First-principles data

crystal & symmetry & case & theory & remark & result \\
\hline
HfO₂:Zr in the polar orthorhombic phase at 25% cation substitution, the dopants filling adjacent (100) cation planes in turn & - & stress-free, Hf24Zr8O64 cell & LDA & - & mean static permittivity (at fixed strain) 21.9; static permittivity along the long axis a (at fixed strain) 19.5; static permittivity along b (at fixed strain) 24.3; static permittivity along the polar axis c (at fixed strain) 21.9 \\
ruthenium aluminide & Pm-3m & Mn substitutional on Ru & r²SCAN + defect scattering theory & not checked against measurements; the functionals differ widely & residual resistivity in the dilute limit 4.64 μΩ cm per at.% \\
the gas-phase reaction SiF3N(CH3)2 → CH3NCH2 + SiHF3 & - & - & ωB97M-V//PBE0-D3(BJ) & this method missed its lab check on main-group barriers & activation enthalpy at 298 K (one step) 326.2 kJ/mol \\
amorphous In-Ga-Zn-O (In:Ga:Zn = 5:1:6) & - & O atom (bonded to 2 In and 1 Zn; 3.87 Å from the defect) at an O vacancy holding one H (charge -1; as H on metal; the missing O was bonded to 1 In, 1 Ga and 1 Zn; nearest metals In at 1.7 Å, In at 2.0 Å, In at 2.3 Å, Zn at 2.3 Å and Zn at 3.7 Å) & LAK on r²SCAN geometries & such values missed their lab check; a learned potential made the glass; the structure isn't a minimum in HSE06; metals trap two of the electrons, and in HSE06 such forms are almost never as stable as charge +1 & quadrupole coupling C_Q of ¹⁷O 5.01 MHz \\
wurtzite GaN with Zn on 16.7% of the cation sites and Si on 16.7% of the cation sites & - & (0001) film at +2% biaxial strain, one quasi-random Ga32Zn8Si8N48 cell & r²SCAN+rVV10 & not checked against measurements & static permittivity perpendicular to c (at fixed strain) 10.75; static permittivity along c (at fixed strain) 11.09 \\
adsorbed CH₂NC(CH₃)NC on Ru(10-15) & - & - & rev-vdW-DF2 & - & net Bader charge on the adsorbate -1.00 e; work function change on adsorption (one adsorbate per 1.35 nm²) -0.39 eV; highest harmonic wavenumber of the adsorbate 3044 cm-1 \\
NH₂/NH-terminated amorphous Si₃N₄ (4.3 NH₂/nm², 4.3 NH/nm²) & - & MoCl5 adsorbed on a full inhibitor layer of hexafluoroacetylacetone (enol) (bound by Hhfac + NH2* → C5HO2F6* + NH3; 1.7 per nm²), less one molecule per cell,, 1.16 nm² cell & rev-vdW-DF2//r²SCAN+rVV10 & not checked against measurements; one patch of a glass that a learned potential made; the slab has a lower form & molecular adsorption energy (negative if bound) -1.09 eV \\
Br–Si bond scission of SiBr* to Br* + Si* over Mo(110) & - & - & RPBE//rev-vdW-DF2 & not checked against measurements & reaction energy (each species adsorbed separately) -0.66 eV \\
NbCl₅ adsorption on Si(100)-2×1 with a single Cl on each atom of every dimer & - & coverage 0.85 per nm², intact & r²SCAN+rVV10 & - & shortest bond from adsorbate Nb to surface Cl 3.27 Å; largest change in Nb-Cl bond length on adsorption 0.048 Å \\
reaction 5 Rh(acac)3(g) + 3 SiHCl3(g) + 21/2 H2(g) → Rh5Si3(s) + 15 CH3CCH(g) + 15 CH2CO(g) + 9 HCl(g) + 15 H2O(g) & - & acac: acetylacetonate & ωB97M-V with measured sublimation enthalpies and rev-vdW-DF2's formation energy of the solid & this method missed its lab check & reaction enthalpy at 298 K 39.75 eV \\
Ta adatom on a free-standing 1T-ZrS₂ monolayer containing a single top-layer S vacancy & - & - & rev-vdW-DF2 on r²SCAN+rVV10 geometries & the same calculation in r2SCAN+rVV10 missed its lab check; may not be converged & energy relative to the free atom (at the transition state for passing through) -4.37 eV; energy relative to an adatom on the pristine sheet (at the transition state for passing through) 1.72 eV \\
isolated Na⁰–Tc⁰ atom pair & - & lowest electronic state found, the interaction energy over the bare nuclei's repulsion & scalar-relativistic r²SCAN & not checked against measurements; r2SCAN's free Tc atom has a configuration that isn't the lowest in CCSD(T) & screening function (0.8 Å apart) 0.0225; screening function (0.9 Å apart) 0.0166; screening function (1 Å apart) 0.0122; screening function (1.1 Å apart) 0.00894; screening function (1.2 Å apart) 0.00651; screening function (1.3 Å apart) 0.00467 \\
rock-salt magnesium oxide & - & vacancy-Na pair (V_{O}–Na_{Mg}), in its lowest form at each charge & HSE06 & not checked against measurements & relaxation volume (charge +1, Fermi level at the valence band top) 8.1 Å³; relaxation volume (charge +1, Fermi level at the conduction band bottom) 18.5 Å³; slope of the formation energy with tensile biaxial strain in the (001) plane (charge +1, Fermi level at the valence band top, minimum over orientations) -167 meV/%; slope of the formation energy with tensile biaxial strain in the (001) plane (charge +1, Fermi level at the valence band top, maximum over orientations) -90 meV/%; slope of the formation energy with tensile strain under uniaxial stress along [110] (charge +1, Fermi level at the valence band top, minimum over orientations) -80 meV/%; slope of the formation energy with tensile strain under uniaxial stress along [110] (charge +1, Fermi level at the valence band top, maximum over orientations) -43 meV/% \\
clean Cu(111) single-crystal surface & - & ordered monolayer of the sulfonic acid C12H26O3S (R-SO3H → RSO3* + ½ H2, R = dodecyl), 5.21 molecules per nm², 2 per cell & optB88-vdW on rev-vdW-DF2 geometries & not checked against measurements & reaction energy per molecule (from the uncoated surface and the gas, negative if favourable) -2.41 eV \\
gas-phase dissociative electron attachment e⁻ + SnH3(NEt2) → SnH3⁻ + NEt2 & - & - & r²SCAN-D4//ωB97X-D3(BJ) & not checked against measurements & thermochemical threshold energy at 0 K 0.38 eV \\
amorphous In-Ga-Zn-O (In:Ga:Zn = 10:1:1) & - & O atom (bonded to 4 In; 2.99 Å from the defect) at an O vacancy holding two H (charge 0; as two H on metals; the missing O was bonded to 3 In and 1 Zn; nearest metals In at 2.1 Å, In at 2.2 Å, Zn at 2.3 Å, In at 3.1 Å and In at 3.2 Å) & r2SCAN & such values missed their lab check; a learned potential made the glass & quadrupole coupling C_Q of ¹⁷O -2.75 MHz; field-gradient asymmetry η 0.31 \\
gas-phase protolysis Pt(CH3)2(cod) + HCOOH → Pt(HCOO)(CH3)(cod) + CH4 & - & cod: 1,5-cyclooctadiene & transition-state theory with Eckart tunneling on ωB97M-V//ωB97X-D3(BJ) & this method missed its lab check on rates & log10 of the rate constant in cm³ molecule⁻¹ s⁻¹ (100 °C, high-pressure limit) -25.2; log10 of the rate constant in cm³ molecule⁻¹ s⁻¹ (200 °C, high-pressure limit) -23.1; log10 of the rate constant in cm³ molecule⁻¹ s⁻¹ (300 °C, high-pressure limit) -21.6; log10 of the rate constant in cm³ molecule⁻¹ s⁻¹ (400 °C, high-pressure limit) -20.6 \\
Rh/C/Rh sandwich with fcc (111) leads and an C coverage of 3.6 atoms/nm² & - & listed from the bottom up, close-packed rows parallel, the two leads aligned & PBEsol + Landauer transport & the same calculation in r2SCAN missed its lab check on sharp joins of pure metals; an idealized interface & specific resistance 0.123 fΩ m²; mean electron reflection probability 21.0 %; Landauer conductance per area 1.712 ×10¹⁵ S/m² \\
SiH₃/NiSi(111) (Ni/Si termination, acac precoverage 1.9 × 10¹⁴ cm⁻²) & - & 1.54 nm² cell, acac: acetylacetonate & rev-vdW-DF2 & this method missed its lab check on clean surfaces; the clean surface's cell may differ in width & change in adsorption energy from the clean surface (positive if weaker) 0.12 eV \\
wurtzite gallium nitride & - & vacancy-Sc pair (V_{Ga}–Sc_{Ga}), net spin 2 μB at charge -1 and 1 μB at charge -2 & HISS & - & mass-weighted displacement ΔQ between the charge states (-1/-2) 1.77 amu^½ Å; largest displacement of an atom between the charge states (-1/-2) 0.11 Å \\
reaction SiH₂(OH)-SiH₂SiH₃ + HF₂⁻ (Si-Si cleavage, aqueous, Si cluster model) & - & 3 further explicit waters, etchant at 1 mol/L, associative path & LC-ωPBE-D3(BJ)/SMD//B3LYP-D4 & this method missed its lab check; the change with temperature is unreliable & log10 of the Eyring rate per bond in s⁻¹ (80 °C, 1 mol/L of etchant) 0.0 \\
HZO & P-1 & interstitial N atom, an ordered alloy & HSE06 & a lower state may be missing; the host's gap may be too narrow; this method missed its lab check & transition level above valence band (+3/+2) 1.08 eV; transition level below conduction band (+3/+2) 4.37 eV; transition level above valence band (+2/+1) 2.03 eV; transition level below conduction band (+2/+1) 3.42 eV; transition level above valence band (+1/-1) 2.56 eV; transition level below conduction band (+1/-1) 2.88 eV \\
tetragonal P42/nmc Hf₀.₅Zr₀.₅O₂ with Ce substituting 6.25% of the cations & - & clamped to the polar phase's (111) plane at +2% biaxial strain, in its own lowest orientation, one quasi-random Hf15Zr15Ce2O64 cell & r²SCAN+rVV10 & the tetragonal cell is distorted, and is tetragonal only on average & volume per cation site 34.33 Å³; mean in-plane stress (positive if tensile) 2.2 GPa \\
wurtzite Al0.67Sc0.33N with Zn on 4.17% of the cation sites and Ti on 4.17% of the cation sites & - & stress-free, one quasi-random Al28Sc16Ti2Zn2N48 cell & r²SCAN+rVV10 & - & effective coordination number of Zn 3.9; mean bond length of Zn 2.036 Å; effective coordination number of N 3.8; mean bond length of N 1.952 Å \\